Computed values

Within DFT (r2SCAN), Pd2HfO6 (P-3m1) is found to have a density of 7.32 g/cm³, an energy above competing phases of 130 meV/atom and a cohesive energy of 4.95 eV/atom.

orthorhombic CuAuCrO5 (#57) was studied in r2SCAN+U (remark: the magnetic order is undecided), where its largest atomic moment equals 0.87 μB, its magnetisation equals 0.00 T and its lead of parallel spins over the best other order equals -8 meV per magnetic atom.

Within DFT (r2SCAN), orthorhombic BeO (#62) is found to have an electronic permittivity by r2SCAN of 2.76. As measured, BeO (wurtzite, P63mc) has an electronic permittivity of 2.95.

Within PBEsol+DMFT at 600 K with a fixed double counting, tetragonal V3FeCoPd2Zn (#99) (double counting: fixed, bands: pbesol, kelvin: 600) is found to have a magnetic ions' share of the states at the poorer edge of the gap by DMFT, taken as 0 if there is no gap or a wide band sets it of 0.00 %.

orthorhombic Ge5Si3O16 (#65) was studied in G0W0 with spin-orbit coupling, where its calculated band gap equals 5.82 eV.

cubic Co12Rh3Pt (#229) was studied in DFT (r2SCAN), where its net magnetic moment equals 1.69 μB per atom.

Within r2SCAN+rVV10, Mn2Zn3Sb4 (P3m1) (remark: the magnetic order is undecided) is found to have a net magnetic moment of 0.93 μB per atom.

Within PET-OMat, harmonic, on a structure that the potential relaxed and DFT didn't, monoclinic Zr5GaBi (#6) is found to have a lowest optical phonon at Γ (negative if imaginary) by a learned potential of 15 cm⁻¹, a highest phonon at Γ without the LO shift by a learned potential of 272 cm⁻¹, a lowest phonon among the waves that double the cell (negative if imaginary) by a learned potential of 7 cm⁻¹, a most imaginary phonon (negative, or 0 if there is none) by a learned potential of 0 cm⁻¹, a top of the phonon spectrum by a learned potential of 289 cm⁻¹ and a mean phonon frequency by a learned potential of 141 cm⁻¹.